Co6Zn3Si2Ge (space group Cmmm) (+2% biaxial strain in the (001) plane, other dimensions held) was studied in SevenNet-0 (machine-learned potential) (remark: without LO-TO splitting), where its top zone-centre optical mode equals 321 cm⁻¹.
BaPdCdGa (space group No. 160) (+2% uniaxial strain along [0001]) was studied in hybrid DFT (HSE06) (remark: without LO-TO splitting), where its top zone-centre optical mode equals 162 cm⁻¹.
Within hybrid DFT (HSE06), BaFeO3 (space group No. 221) (-0.75% biaxial strain in the (001) plane) (remark: without LO-TO splitting) is found to have a top zone-centre optical mode of 459 cm⁻¹.
Sc3Co (space group P63/mmc) was studied in DFT-PBEsol (remark: without LO-TO splitting), where its top zone-centre optical mode equals 275 cm⁻¹.